P21/c ZrO2 with 6.25% of the cations replaced by Ga, charge-balanced by O vacancies at 1.56% site concentration, clamped to the polar phase's (111) plane at +2% biaxial strain, in its own lowest orientation, one quasi-random Zr30Ga2O63 cell by LDA (remark: not checked against measurements) -> mean optical permittivity 5.41
Ba-doped polar orthorhombic Hf0.5Zr0.5O2 (Pca2₁) with Ba on 6.25% of cation sites and charge-compensating vacancies on 3.12% of O sites, stress-free, one quasi-random Hf15Zr15Ba2O62 cell by LDA (remark: not checked against measurements) -> mean optical permittivity 5.27
Y/Ta co-doped tetragonal ZrO2 (P42/nmc) with 6.25% Y and 6.25% Ta on the cation sites, clamped to the polar phase's (001) plane at 0% biaxial strain, in its own lowest orientation, one quasi-random Zr28Y2Ta2O64 cell by r2SCAN (remark: not checked against measurements) -> mean optical permittivity 5.00
monoclinic P21/c ZrO2 co-doped with Y (12.5%) and Nb (12.5%) on the cation sublattice, stress-free, one quasi-random Zr24Y4Nb4O64 cell by r2SCAN (remark: not checked against measurements) -> mean optical permittivity 4.92